First-principles data

Task: estimate the r²SCAN result for Pt3Se4 (R-3m).
Answer: calculated density 10.30 g/cc, energy relative to the most stable decomposition products 28 meV atom⁻¹, cohesive energy 4.27 eV atom⁻¹ and DOS at EF 0.32 per eV per atom

In experiments on Mn2FeSbO6 (ilmenite type, R-3), the density is 5.63 g/cm³.
Task: estimate the r²SCAN+U result for Mn2FeSbO6 (P21/c).
Answer: calculated density 5.88 g/cc and energy relative to the most stable decomposition products 40 meV atom⁻¹